InGaZnO4 in the amorphous phase, Ga atom (bonded to 4 O; 3.99 Å from the defect) (the higher in coupling of 2 such) at an O vacancy (charge 0; the missing O was bonded to 1 In, 1 Ga and 2 Zn; nearest metals Ga at 1.8 Å, In at 2.3 Å, Zn at 2.5 Å, Zn at 2.5 Å and Zn at 3.2 Å) / LAK on r2SCAN geometries (remark: such values missed their lab check; a learned potential made the glass) / C_Q (e²qQ/h) of ⁷¹Ga 18.6 MHz